DFT results

r2SCAN predicts that La4CoNi3O10 (P-1) has a net spin moment of 0.28 μ_B/atom.
PBEsol gives monoclinic Al3VO6 (#8) a net spin moment of 0.20 μ_B/atom.